Simulation summary

* α-cristobalite SiO2(101) with 4.9 single silanols per nm², O atom (bonded to W; one of 2 alike) of intact adsorbed WO2Cl2, coverage 0.61 per nm²: r2SCAN ΔSCF on r2SCAN+rVV10 geometries (remark: not checked against measurements) O 1s core-electron binding energy shift (ΔCEBE) relative to O bound to W in an isolated WO₂Cl₂ molecule -0.84 eV, initial-state contribution to the O 1s core-level shift relative to O bonded to W in gas-phase WO₂Cl₂ -0.04 eV, final-state contribution to the O 1s core-level shift relative to O bonded to W in gas-phase WO₂Cl₂ -0.80 eV
* amorphous In-Ga-Zn oxide (In:Ga:Zn = 2:3:1), O atom (neighbours Ga at 1.86 Å (which has 4 O), In at 2.12 Å (6 O), In at 2.30 Å (6 O), Zn at 2.39 Å (5 O)), defect-free, quenched sample 4: HSE06 ΔSCF on r2SCAN geometries (remark: not checked against measurements; a learned potential made the glass) O 1s BE shift vs. mean O BE of the defect-free film -0.63 eV
* melt-quenched amorphous InGaZnO₄ (quench rate 270 K/ps), O atom (neighbours Zn at 1.91 Å (which has 4 O), In at 2.11 Å (5 O), In at 2.15 Å (3 O); 3.48 Å from the defect) at an O vacancy with one H 4.0 Å away (charge -1; as H on metal; the missing O was bonded to 2 In and 1 Ga; the metals nearest to the vacant site are Zn at 1.7 Å, In at 2.0 Å, In at 2.5 Å, Zn at 3.0 Å and Ga at 3.5 Å): LAK ΔSCF on r2SCAN geometries (remark: not checked against measurements; a learned potential made the glass; it may ionize in a larger cell; metals trap two of the electrons, and in HSE06 such forms are almost never as stable as charge +1; without the cell's charged background, about 0.2 eV higher per unit of positive charge) O 1s BE shift vs. mean O BE of the defect-free film -1.46 eV
* HfZrO4 (Pc), Ta on Hf's site next to a vacancy of Zr, polar orthorhombic phase, Hf and Zr in alternate (001) planes, charge -3, atom: O with 1 Hf at 1.97 Å and 1 Zr at 1.97 Å, 2.2 Å from the defect: HSE06 ΔSCF on r2SCAN geometries (remark: such values missed their lab check) O 1s BE shift referenced to the same crystallographic site in the pristine host -1.34 eV, O 1s core-level shift with respect to the site-averaged pristine bulk value -1.57 eV
* hydroxylated hexagonal La₂O₃(0001) with a surface OH concentration of 10.0 × 10¹⁴ cm⁻², surface O atom (bonded to 2 H and 2 La; donating an H bond to Cl, donating an H bond to O; 0.2 Å above the adsorbate-free surface's top heavy atom) beside intact adsorbed MoO2Cl2, at a coverage of 0.83/nm²: HSE06 ΔSCF on r2SCAN+rVV10 geometries (remark: its lab check passed, but had no case like this; one of several forms of this termination; the surface is metastable, as it has a lower form; partly dissociated, with a bond stretched by over 18%; the substrate's O line converged slowly; a bond of the surface opens; a little less sure, as it converged slowly) O 1s chemical shift referenced to the substrate's own O 1s line 4.10 eV